DFT results

single Mo adatom at a triangular-microfacet step edge (B step) on the (111) face of Pd by r2SCAN+rVV10 (remark: the adatom is metastable, as it's lower once it enters or rearranges the surface; functionals disagree on its spin; the slab's magnetism may be an artefact) → energy at the step's foot relative to the terrace -1.419 eV
InGaZnO4 (P2/m), complex of a H interstitial defect and a N-on-O substitution, with an ordered cation distribution, O site with local environment 2 Ga + 2 Zn, mean neighbour distance 2.03 Å, net spin moment 1 μB when the charge is +3 and 0 μB when it is +2, in a metastable geometry when it is +2 by HISS (remark: one charge is never the lowest (negative U); the pair isn't bound at some charges; such values missed their lab check) → relaxation energy (charge +3, from the geometry of charge +2) 1.49 eV, Huang Rhys factor (charge +3, from the geometry of charge +2) 51, effective phonon energy (charge +3, along the +3/+2 configuration coordinate) 26 meV, relaxation energy (charge +2, from the geometry of charge +3) 1.66 eV, Huang Rhys factor (charge +2, from the geometry of charge +3) 44, effective phonon energy (charge +2, along the +3/+2 configuration coordinate) 35 meV
initially bare Cu(111), then modified (added H: 1.5 per nm²), recoil ejection of Cu from the surface, kick along the outward normal to the Cu atom, which has 9 Cu-Cu and 1 Cu-H bonds to the surface and lies 0.96 Å below the highest atom, 0.66 nm² cell at 0 K by r2SCAN molecular dynamics (remark: this method missed its lab check on differences between elements' cohesive energies; it passes close to another atom) → threshold recoil energy (at which the Cu leaves as CuH) 4.72 eV
amorphous GeSe2, reaction Ge-Se + H2S → Ge-SH + H-Se of one molecule with one Ge-Se bond, at one 2.38 Å bond picked for a low product, with the attacked Ge bonded to 4 Se, and the leaving Se to 2 Ge at an angle of 81° to the bond by PBE0-D3(BJ) on r2SCAN+rVV10 geometries (remark: the same calculation in r2SCAN+rVV10 missed its lab check on reaction energies; a learned potential made the glass) → reaction energy (from the free gas and the empty glass, negative if favourable) -0.27 eV